Calculations on tetragonal Sr₂IrCu₃Sn₄ (P4̄m2, #115) with r2SCAN meta-GGA yield a states at Fermi level with spin-orbit coupling of 0.45 per eV per atom.

With r2SCAN meta-GGA, we obtain for tetragonal Rh₂InSn (I4/mmm, #139) a states at Fermi level with spin-orbit coupling of 0.44 per eV per atom.

With r2SCAN meta-GGA, we obtain for cubic MgZrPtGa (F4̄3m, #216) a states at Fermi level with spin-orbit coupling of 0.36 per eV per atom.

Calculations on monoclinic Mg₆Pt₅Ag (P2/m, #10) with r2SCAN meta-GGA yield a states at Fermi level with spin-orbit coupling of 0.22 per eV per atom.

Calculations on hexagonal Ta₄AlC₂S (P6̄m2, #187) with r2SCAN meta-GGA yield a states at Fermi level with spin-orbit coupling of 0.26 per eV per atom and a cohesive energy with spin-orbit coupling of 7.14 eV/atom.

Calculations on orthorhombic W₃CoB₄ (Pmm2, #25) with r2SCAN meta-GGA yield a states at Fermi level with spin-orbit coupling of 0.35 per eV per atom and a cohesive energy with spin-orbit coupling of 6.83 eV/atom.

With r2SCAN meta-GGA, we obtain for trigonal Tl₂NiPt₃Se₆ (P3̄m1, #164) a states at Fermi level with spin-orbit coupling of 0.008 per eV per atom.

Calculations on monoclinic FrMn₅Se₈ (C2/m, #12) with r2SCAN meta-GGA yield a states at Fermi level with spin-orbit coupling of 0.50 per eV per atom.

Calculations on PdAuZnGa (F-43m) with r2SCAN meta-GGA yield a states at Fermi level with spin-orbit coupling of 0.29 per eV per atom.

Calculations on trigonal AgCrIO₆ (P3̄1c, #163) with r2SCAN meta-GGA yield a states at Fermi level with spin-orbit coupling of 0.25 per eV per atom.

Calculations on ScTe5 (Cmcm) with r2SCAN+rVV10 yield a states at Fermi level with spin-orbit coupling of 0.27 per eV per atom.

With r2SCAN meta-GGA, we obtain for tetragonal TiTaNiPt (P4mm, #99) a states at Fermi level with spin-orbit coupling of 0.53 per eV per atom and a cohesive energy with spin-orbit coupling of 6.01 eV/atom.